According to DFT-r2SCAN, the scandium uranium sulfide ScUS3 (space group Cmcm) has a maximum local spin magnetic moment μ_spin within a sphere of 2.44 μ_B.
At the DFT-r2SCAN level, Ba4Cu2O7 (space group P21/c) shows a net spin moment of 0.00 μ_B/atom.
At the r2SCAN+rVV10 level, BaSrNi intermetallic (space group C2/m) shows a D(E_F) of 0.64 per eV per atom.
At the DFT-r2SCAN level, Sc4Mg3Co (space group P4/mmm) shows a plasma energy of 3.51 eV, a Fermi-surface rms average of v_F of 4.31 ×10⁵ m/s, a ρ_0 × λ of 18.3 ×10⁻¹⁶ Ω m², a smallest principal plasma frequency of 1.99 eV, a maximum plasma energy ħω_p of 4.06 eV and an electrical resistivity times electron mean free path (ρ·λ) for transport along the best axis of 14.3 ×10⁻¹⁶ Ω m².